| Compound | Space group | Method | Result |
|---|---|---|---|
| Mn₃Ta | P3m1, no. 156 | r2SCAN | net moment 0.0 μB/atom |
| V₃N₂ | R3̄c, no. 167 | PBEsol with the coupling to phonons | Sommerfeld coefficient γ 14.58 mJ/(mol K²) |
| Tl₂Se₃ | P2₁/c, no. 14 | optB86b-vdW | energy of formation -0.1 eV/atom |
| Cu₄Th₃Si₄ | Immm, no. 71 | r2SCAN | net moment 0.0 μB/atom |